## C8H4Cr2S8P2 in Cmce
mBEEF results
hole mass (harmonic mean over directions): 1.430 m_e

## H8 N2 S2 Sn4 in C2/c, No. 15, -1% biaxial strain in the (001) plane
r2SCAN+rVV10 results
hole mass (harmonic mean over directions): 2.323 m_e
energy relative to the unstrained cell: 0.271 meV/atom
mean in-plane stress, positive in tension: -0.271 GPa

## LiYO2 in P4/nmm
TPSS results
remark: doubtful
hole mass (harmonic mean over directions): 1.795 m_e

## Al2 N4 Sc1 Y1 in I-4m2, No. 119
GGA-PBEsol results
hole mass (harmonic mean over directions): 0.435 m_e

## Ac1 Cu1 O6 Te1 in P312, No. 149
GGA-PBEsol results
remark: doubtful
hole mass (harmonic mean over directions): 4.478 m_e

## Cl6 Na3 Sc1 in R3, No. 146
SCAN results
remark: doubtful
hole mass (harmonic mean over directions): 5.143 m_e

## InGaP2 in P3m1
GLLB-SC results
hole mass (harmonic mean over directions): 0.254 m_e

## Ca2 O4 Ti1 in P4122, No. 91, +1.5% uniaxial strain along [001]
r²SCAN results
hole mass (harmonic mean over directions): 2.086 m_e

## InTaO4 (indium orthotantalate) in Cmcm, No. 63, -2.4% biaxial strain in the (001) plane, other dimensions held
optB88-vdW results
hole mass (harmonic mean over directions): 1.516 m_e
energy relative to the unstrained cell: 10.03 meV/atom
mean in-plane stress, positive in tension: -4.594 GPa

## Hg1 S4 Sn1 Zn2 in I-42m, No. 121, -1% biaxial strain in the (001) plane
WC results
hole mass (harmonic mean over directions): 1.341 m_e

## RbCaCl3 (rubidium calcium trichloride) in P4/mbm, No. 127
r²SCAN results
remark: doubtful
hole mass (harmonic mean over directions): 1.782 m_e

## Pb3 S1 Te3 Zn1 in R3m, No. 160
GGA-PBEsol results
hole mass (harmonic mean over directions): 0.609 m_e
median energy of the optical transitions: 3.406 eV

## O16 Se1 Sr2 Te1 V4 in C2/m, No. 12, at 3 GPa
r²SCAN results
hole mass (harmonic mean over directions): 1.942 m_e

## AgSbF4 in P4/mmm
vdW-DF-C09 results
hole mass (harmonic mean over directions): 1.711 m_e

## Ge1 O8 Pb5 in P-1, No. 2, +2% biaxial strain in the (001) plane, other dimensions held
vdW-DF-cx results
remark: doubtful
hole mass (harmonic mean over directions): 1.628 m_e

## BiBr3 (bismuth tribromide) in R-3, No. 148
r2SCAN+D3(BJ) results
hole mass (harmonic mean over directions): 5.203 m_e
shear modulus (Hill average): 5.69 GPa
Young's modulus (Hill average): 14.54 GPa
elastic constant C11: 22.56 GPa
elastic constant C12: 9.85 GPa

## Br2 Cl4 Cs2 Hf1 in C2/m, No. 12
GGA-PBEsol results
remark: doubtful
hole mass (harmonic mean over directions): 2.582 m_e

## ordered MoSe0.25Te1.75 in Pm, No. 6
rev-vdW-DF2 results
hole mass (harmonic mean over directions): 2.035 m_e

## CsPbCO3H in P-6m2, at 4.5 GPa
GGA-PBEsol results
hole mass (harmonic mean over directions): 0.117 m_e

## Al3 In1 P1 Sb3 in Pmm2, No. 25
r²SCAN results
hole mass (harmonic mean over directions): 0.194 m_e
shear modulus (Hill average): 32.19 GPa
Young's modulus (Hill average): 81.68 GPa
Poisson's ratio (Hill average): 0.269
Vickers hardness (empirical estimate): 4.861 GPa

## GeBr4 (germanium(IV) bromide) in I-42m, No. 121, at 3 GPa
rVV10 results
remark: doubtful
hole mass (harmonic mean over directions): 0.653 m_e

## Mg4 O5 Sr1 in C2/m, No. 12, +4.5% biaxial strain in the (001) plane
r²SCAN results
hole mass (harmonic mean over directions): 0.932 m_e
mean in-plane stress, positive in tension: 7.952 GPa

## LiLaNiSi in F-43m
TASK results
hole mass (harmonic mean over directions): 0.800 m_e

## ordered GaSe0.75S0.25 in P63mc, No. 186
EV93 results
hole mass (harmonic mean over directions): 0.418 m_e